Simulation summary

Formula; Space group; System; Method; Remark; Result; measured
FeCoAs2; Pmn2_1; -; MACE-MPA-0 (machine-learned potential); -; "GH 88.97 GPa; E_VRH 222.1 GPa; Poisson's ratio (Hill) 0.248; aggregate compressional wave velocity VP 5.686 km/s; transverse sound velocity vt of the polycrystalline aggregate 3.292 km/s; θD^el 458.2 K"; -
HfSn4S7Se3; P1; P substituting for Se (site 1 of 3), 1 in 6; PBE+D3(BJ); doubtful: the moment doesn't fit the electron count, so bands are partly filled on this k-mesh; "net spin magnetization integrated over the cell 0.888 μB; maximum site-projected spin moment 0.144 μB"; -
GeSi8C3; P3m1; neutral C vacancy (site 1 of 3), 36-atom cell, from the pure elements; DFT (PBE); doubtful: it includes the strain energy of another functional's geometry; formation energy -1.65 eV; -
TaWO4; Cmmm; N substituting for O (next to 1 Ta and 2 W), 25% N; DFT-LDA; doubtful: the cell's symmetry or starting geometry may have kept it from a lower structure; electronic density of states near the Fermi level (within about 0.4 eV) 0.499 states/eV per atom; -
2H-cadmium diiodide; -; freestanding sheet, 3 layers; DFT-LDA; -; CBM depth below vacuum 4.02 eV; -
titanium(III) oxyfluoride (0001); R-3m; 17.3 Å film; DFT (PBEsol); -; "electronic density of states near the Fermi level (within about 0.2 eV) 0.718 states/eV per atom; spin polarisation in the vicinity of the Fermi level 95.38 %; maximum site-projected spin moment 0.937 μB"; -
In5As2Sb3 (100); I-4m2; 9.2 Å film; LAK; -; theoretical band gap 0.91 eV; "bulk InAs0.4Sb0.6 (alloy, F-43m): optical gap = 0.1 eV (298 K, approximate composition of gap minimum; may be raised by Moss-Burstein shift, optical absorption)"
SrMgSe2; R-3m; neutral V_{Mg}, under -1.5% of biaxial strain in the (0001) plane ({111} on the underlying cubic axes), 28-atom cell; DFT-LDA; -; theoretical HOMO-LUMO energy gap ΔEHL 0.000 eV; -
ZrTi3O8; Cmmm; -; DFT (PBE); -; cell volume per atom 11.2 Å³ per atom; -
iron monoboride (001); Pnma; 4.0 Å film; DFT (PBEsol); -; γ_surf 3.23 J m-2; -
L10 CoPt; P4/mmm; (101) surface, 8.7 Å film; EAM (force field); -; γ_surf 2.41 J m-2; -
In3Ga3PAs5; Pmm2; -; DFT-LDA; -; theoretical HOMO-LUMO energy gap ΔEHL 0.034 eV; -